Computed values

With r²SCAN+rVV10, we obtain for hexagonal Mg$_2$Ti(CN$_2$)N$_2$ [P6$_3$/mmc] a density ρ of 3.44 g/cm3, a decomposition energy (negative if stable) of 34 meV atom⁻¹ and a cohesive energy of the solid of 5.61 eV atom⁻¹.